Formula  Space group  Method  Remark  Formation energy per atom [eV per atom]
AuCuCl2  P3m1  WC  -  -0.1
Ba<sub>2</sub>GaSbO<sub>6</sub>  #123  PBEsol  -  -2.2
ordered Hf<sub>1.5</sub>Zr<sub>0.5</sub>N  #38  SevenNet-l3i5 (machine-learned potential)  -  -1.3
LaIn<sub>6</sub>  #125  MACE-MPA-0 (machine-learned potential)  -  -0.2
Ge3S4Se2  P-3m1  PBE  doubtful: it includes the strain energy of another functional's geometry  -0.1
KYBiTaO<sub>6</sub>  #99  PBE  -  -2.4
ordered CoGe<sub>0.4</sub>Si<sub>0.6</sub>  #123  SevenNet-0 (machine-learned potential)  -  -0.3
Ti<sub>4</sub>Mo<sub>2</sub>CN  #164  PBE  -  -0.6
CoNi<sub>4</sub>Si<sub>10</sub>  #71  PBEsol  doubtful: it includes the strain energy of another functional's geometry  -0.5
Hf<sub>6</sub>TaNbC<sub>8</sub>  #12  r2SCAN  -  -1.1
WCrB8  C2/m  r²SCAN+rVV10  doubtful: it includes the strain energy of another functional's geometry  -0.2
RbAgCuBr4  I-4m2  r2SCAN  doubtful: it includes the strain energy of another functional's geometry  -0.9